Compound & Space group & Functional & Remark & Enthalpy of formation [eV atom⁻¹] \\
\hline
rhombohedral Cr5MgTeSe7 & R3m & GGA-PBEsol & - & -0.46 \\
hexagonal In3Ag2RhLa3 & P-62m & GGA-PBEsol & - & -0.53 \\
tetragonal NiCoBaP2 & I-4m2 & HSE & doubtful: it includes the strain energy of another functional's geometry & -0.67 \\
monoclinic Co8RhIr5 & C2 & MACE-MPA-0 (machine-learned potential) & - & 0.05 \\
hexagonal lanthanum indate (LaInO3) & P6_3/mmc & TM & doubtful: it includes the strain energy of another functional's geometry & -2.62 \\
hexagonal SnPtLu & P-62m & PET-OMat-S (machine-learned potential) & - & -1.08 \\
InGa5Se2S4 & Cm & r2SCAN+D3(BJ) & - & -0.76 \\
monoclinic Re2Mo2S5Te3 & Pm & rVV10 & - & -0.41 \\